Computed values

* electron-impact ion-pair formation from gas-phase RuClBr3 giving RuClBr2⁺ and Br⁻: PBE0-D3(BJ)//ωB97X-D3(BJ) (remark: not checked against measurements; a ground state's spin is unsure) thermochemical threshold at 0 K 7.92 eV
* dissociative electron attachment to gas-phase CHFClI yielding I⁻ and CHFCl: PBE0-D3(BJ)//ωB97X-D3(BJ) (remark: not checked against measurements) thermochemical threshold at 0 K -0.95 eV
* the gas-phase dissociative electron attachment e⁻ + SnCl3(NiPr2) → SnCl2(NiPr2) + Cl⁻: r2SCAN-D4//ωB97X-D3(BJ) (remark: not checked against measurements) thermochemical threshold at 0 K -0.44 eV
* dipolar dissociation (DD) channel e + CF3CH2I → I⁻ + [CF3CH2]⁺ + e (gas phase, rearranged cation), parent molecule: 1,1,1-trifluoro-2-iodoethane: PBE0-D3(BJ)//ωB97X-D3(BJ) (remark: not checked against measurements) thermochemical threshold at 0 K 8.26 eV
* the gas-phase dissociative ionization e⁻ + SiS2 → SiS⁺ + S + 2 e⁻: PBE0-D3(BJ)//ωB97X-D3(BJ) (remark: not checked against measurements) thermochemical threshold at 0 K 13.84 eV
* gas-phase dissociative electron attachment e⁻ + InHMeCl → InMeCl⁻ + H: B2GP-PLYP-D3(BJ)//ωB97X-D3(BJ) (remark: not checked against measurements) thermochemical threshold at 0 K 0.68 eV
* the gas-phase ion-pair formation e⁻ + CHClBr2 → CHBr2⁺ + Cl⁻ + e⁻: ωB97M-V//ωB97X-D3(BJ) (remark: not checked against measurements) thermochemical threshold at 0 K 7.67 eV
* gas-phase dissociative electron attachment e⁻ + PCl2(OSiMe3) → PCl2⁻ + OSiMe3: r2SCAN-D4//ωB97X-D3(BJ) (remark: not checked against measurements) thermochemical threshold at 0 K 2.73 eV
* gas-phase dissociative ionization e⁻ + ZrCpF → ZrF + Cp⁺ + 2 e⁻: PBE0-D3(BJ)//ωB97X-D3(BJ) (remark: not checked against measurements; a ground state's spin is unsure) thermochemical threshold at 0 K 13.11 eV
* the gas-phase dissociative electron attachment e⁻ + BH2(CO) → BH(CO) + H⁻: CCSD(T)//ωB97X-D3(BJ) (remark: not checked against measurements) thermochemical threshold at 0 K 3.17 eV
* gas-phase dissociative ionization e⁻ + GeH2Me2 → GeHMe2 + H⁺ + 2 e⁻: PBE0-D3(BJ)//ωB97X-D3(BJ) (remark: not checked against measurements) thermochemical threshold at 0 K 17.12 eV
* gas-phase dissociative ionization e⁻ + Rh(allyl)(CO)2 → Rh(allyl)(CO)⁺ + CO + 2 e⁻: r2SCAN-D4//ωB97X-D3(BJ) (remark: not checked against measurements) thermochemical threshold at 0 K 9.70 eV
* gas-phase electron-impact dissociative ionization Ge(CF3) + e⁻ → CF3⁺ + Ge + 2e⁻: r2SCAN-D4//ωB97X-D3(BJ) (remark: not checked against measurements; an atom's spin-orbit lowering may be too small) thermochemical threshold at 0 K 11.58 eV
* gas-phase dissociative ionization e⁻ + Se(NH2)(NEtMe) → Se(NEtMe) + NH2⁺ + 2 e⁻: B2GP-PLYP-D3(BJ)//ωB97X-D3(BJ) (remark: not checked against measurements) thermochemical threshold at 0 K 13.19 eV
* the gas-phase dissociative ionization e⁻ + AsH2(OSiMe3) → AsH(OSiMe3)⁺ + H + 2 e⁻: CCSD(T)//ωB97X-D3(BJ) (remark: not checked against measurements) thermochemical threshold at 0 K 10.56 eV
* gas-phase dissociative electron attachment e⁻ + WCp(CO)2(NO) → WCp(CO)(NO)⁻ + CO: ωB97M-V//ωB97X-D3(BJ) (remark: not checked against measurements; far from the other functionals) thermochemical threshold at 0 K 0.88 eV
* gas-phase dissociative ionization e⁻ + Si(NMe2)3(OH) → Si(NMe2)2(OH)⁺ + NMe2 + 2 e⁻: PBE0-D3(BJ)//ωB97X-D3(BJ) (remark: not checked against measurements) thermochemical threshold at 0 K 9.53 eV
* gas-phase dissociative ionization e⁻ + AlBr3(thf) → AlBr3 + THF⁺ + 2 e⁻, thf: tetrahydrofuran: ωB97M-V//ωB97X-D3(BJ) (remark: not checked against measurements) thermochemical threshold at 0 K 10.80 eV
* the gas-phase ion-pair formation e⁻ + WF5Cl → WF4Cl⁺ + F⁻ + e⁻: B2GP-PLYP-D3(BJ)//ωB97X-D3(BJ) (remark: not checked against measurements) thermochemical threshold at 0 K 10.12 eV
* the gas-phase ion-pair formation e⁻ + ZrCp2Cl → ZrCp2⁺ + Cl⁻ + e⁻: PBE0-D3(BJ)//ωB97X-D3(BJ) (remark: not checked against measurements) thermochemical threshold at 0 K 6.88 eV
* gas-phase dissociative electron attachment e⁻ + SiH(OMe) → Si(OMe)⁻ + H: B2GP-PLYP-D3(BJ)//ωB97X-D3(BJ) (remark: not checked against measurements) thermochemical threshold at 0 K 2.69 eV
* the gas-phase ion-pair formation e⁻ + TiOI → TiO⁺ + I⁻ + e⁻: r2SCAN-D4//ωB97X-D3(BJ) (remark: not checked against measurements) thermochemical threshold at 0 K 7.23 eV
* gas-phase dissociative ionization e⁻ + i-C3F7OCH3 → CH3OCFCF3⁺ + CF3 + 2 e⁻, parent molecule: heptafluoroisopropyl methyl ether: r2SCAN-D4//ωB97X-D3(BJ) thermochemical threshold at 0 K 10.97 eV
* gas-phase electron–TeF2 collision process yielding the TeF⁺ fragment ion, a neutral F atom and 2 free electrons: PBE0-D3(BJ)//ωB97X-D3(BJ) (remark: not checked against measurements) thermochemical threshold at 0 K 12.70 eV